TaNb2Rh (space group Ama2) by r2SCAN meta-GGA → bulk modulus B0 222 GPa